DFT results

a-InGaZnO4 model prepared by cooling at 3 K/ps, Ga atom (bonded to 4 O; 2.94 Å from the defect) at an O vacancy (charge +2; the missing O was bonded to 2 In and 1 Zn; nearest metals In at 2.2 Å, Zn at 2.5 Å, Ga at 2.9 Å, In at 3.4 Å and Zn at 3.5 Å) / HSE06 on r2SCAN geometries (remark: such values missed their lab check; a learned potential made the glass) / NQCC C_Q for Ga-71: -15.1 MHz